Simulation summary

Within transition-state theory on rev-vdW-DF2//r2SCAN+rVV10, the reaction O-[C3H9Si]* + MoF6 → O-MoF5* + [C3H9Si]F at a full inhibitor layer of (dimethylamino)trimethylsilane (bound by SiMe3(NMe2) + H* → SiC3H9* + C2H7N; 2.8 per nm²) on amorphous SiO2 surface with an OH density of 4.1 nm⁻² (1.45 nm² surface unit cell, gas-phase pressure of 10 Pa) (remark: not checked against measurements; one patch of a glass that a learned potential made; the slab has a lower form; with estimated vibrations) is found to have a Arrhenius activation energy of the reaction from the adsorbed state (400 °C) of 1.94 eV, a log10 of the rate constant of the reaction from the adsorbed state in s⁻¹ (400 °C) of -2.2, a log10 of the reverse rate constant in s⁻¹ (400 °C) of -1.1 and a log10 of the reaction probability per collision (400 °C) of -16.5.

The reaction pyrrole → NC4H4* + H* (by N-H scission, opening one of the surface's Si-N bonds) on amorphous Si3N4 with 4.3×10¹⁴ cm⁻² NH2 and 4.3×10¹⁴ cm⁻² NH (1.16 nm² surface unit cell, gas-phase pressure of 10 Pa) was studied in transition-state theory on HSE06-D3(BJ)//r2SCAN+rVV10 (remark: r2SCAN+rVV10 missed its lab check on sticking probabilities; a lower path may exist; its edge-sharing tetrahedra may be unusually reactive; one patch of a glass that a learned potential made; the slab has a lower form), where its Arrhenius activation energy of the reaction from the adsorbed state (250 °C) equals 1.47 eV, its log10 of the rate constant of the reaction from the adsorbed state in s⁻¹ (250 °C) equals -1.6, its log10 of the reverse rate constant in s⁻¹ (250 °C) equals 0.8 and its log10 of the forward rate per site in s⁻¹, ignoring the reverse reaction (250 °C) equals -6.1.

Within transition-state theory on r2SCAN+rVV10, the reaction [C6H5S]* + Ru(EtCp)2 → EtCp* + [C6H5S]Ru(EtCp) (Ru(EtCp)2 = bis(ethylcyclopentadienyl)ruthenium) at a full inhibitor layer of benzenethiol (bound by PhSH → C6H5S* + ½ H2; 2.8 per nm²) on bare TiN(100) (1.78 nm² cell, gas at 10 Pa) (remark: not checked against measurements; from a constrained structure, not a true saddle; the constraint may raise the top; the products lie above the transition state; with estimated vibrations) is found to have a Arrhenius activation energy of the reaction from the adsorbed state (250 °C) of 2.65 eV, a log10 of the prefactor of the reaction from the adsorbed state in s⁻¹ (250 °C) of 13.5, a log10 of the rate constant of the reaction from the adsorbed state in s⁻¹ (250 °C) of -12.1 and a log10 of the reaction probability per collision (250 °C) of -26.6.

Within transition-state theory on r2SCAN+rVV10, the reaction Cl* + BuSH → SBu* + HCl (BuSH = butanethiol) on chlorinated monoclinic HfO2(-111), with 2.3 terminal Cl and 6.9 bridging Cl per nm² (1.31 nm² cell, gas at 10 Pa) (remark: this method missed its lab check on sticking probabilities; includes the strain of a crowded layer) is found to have a Arrhenius activation energy of the reaction from the adsorbed state (250 °C) of 1.67 eV, a log10 of the prefactor of the reaction from the adsorbed state in s⁻¹ (250 °C) of 11.1, a log10 of the rate constant of the reaction from the adsorbed state in s⁻¹ (250 °C) of -5.0, a log10 of the reverse rate constant in s⁻¹ (250 °C) of 1.2 and a log10 of the reaction probability per collision (250 °C) of -17.9.

The reaction HfCl4 → HfCl4* (between the inhibitors) at a full inhibitor layer of butyl(dimethylamino)dimethylsilane (bound by SiMe2(nBu)(NMe2) → SiC8H20N* + ½ H2; 2.0 per nm²), less one molecule per cell, on clean W(110) surface (1.48 nm² surface unit cell, gas-phase pressure of 10 Pa) was studied in transition-state theory on optB88-vdW//r2SCAN+rVV10 (remark: not checked against measurements; from a constrained structure, not a true saddle; the top may be a constrained point on the way into the layer; with estimated vibrations), where its Arrhenius activation energy of the reaction from the adsorbed state (250 °C) equals 0.16 eV, its log10 of the rate constant of the reaction from the adsorbed state in s⁻¹ (250 °C) equals 10.5, its log10 of the reverse rate constant in s⁻¹ (250 °C) equals -5.8 and its log10 of the reaction probability per collision (250 °C) equals -0.4.

Within transition-state theory on rev-vdW-DF2//r2SCAN+rVV10, the reaction OctPO3H2 → C8H18O3P* + H* (by O-H scission; OctPO3H2 = octylphosphonic acid) on amorphous Al2O3 surface with an OH density of 7.2 nm⁻² (2.22 nm² surface unit cell, gas-phase pressure of 10 Pa) (remark: this method missed its lab check on sticking probabilities; includes a surface proton's move; one patch of a glass that a learned potential made; other bonds change too; the slab has a lower form) is found to have a Arrhenius activation energy of the reaction from the adsorbed state (250 °C) of 0.65 eV, a log10 of the rate constant of the reaction from the adsorbed state in s⁻¹ (250 °C) of 6.7 and a log10 of the forward rate per site in s⁻¹, ignoring the reverse reaction (250 °C) of 4.2.

The reaction Ru(EtCp)(dmpd) → C14H19Ru* + H* (by C-H scission; Ru(EtCp)(dmpd) = (2,4-dimethylpentadienyl)(ethylcyclopentadienyl)ruthenium) at a full inhibitor layer of pyridine (bound by pyridine → pyridine*; 2.5 per nm²), less one molecule per cell, on clean Ru(0001) surface (1.57 nm² surface unit cell, gas-phase pressure of 10 Pa) was studied in transition-state theory on optB88-vdW//r2SCAN+rVV10 (remark: not checked against measurements; an unconfirmed saddle; with estimated vibrations), where its Arrhenius activation energy of the reaction from the adsorbed state (250 °C) equals 0.37 eV, its log10 of the rate constant of the reaction from the adsorbed state in s⁻¹ (250 °C) equals 9.5, its log10 of the reverse rate constant in s⁻¹ (250 °C) equals 6.2 and its log10 of the reaction probability per collision (250 °C) equals 0.0.

Within transition-state theory on r2SCAN+rVV10, the reaction [C8H17S]* + HfCp(NMe2)3 → NMe2* + [C8H17S]Hf(C5H5)(NMe2)2 (HfCp(NMe2)3 = (cyclopentadienyl)tris(dimethylamido)hafnium) at a full inhibitor layer of 1-octanethiol (bound by OctSH → C8H17S* + ½ H2; 6.1 per nm²) on clean Cu(111) surface (1.48 nm² surface unit cell, gas-phase pressure of 10 Pa) (remark: not checked against measurements; a surface atom is drawn up, over an unknown barrier; an inhibitor lifts off the surface, over an unknown barrier; from a constrained structure, not a true saddle; with estimated vibrations) is found to have a Arrhenius activation energy of the reaction from the adsorbed state (250 °C) of 5.01 eV, a log10 of the prefactor of the reaction from the adsorbed state in s⁻¹ (250 °C) of 12.7, a log10 of the rate constant of the reaction from the adsorbed state in s⁻¹ (250 °C) of -35.5 and a log10 of the reaction probability per collision (250 °C) of -51.1.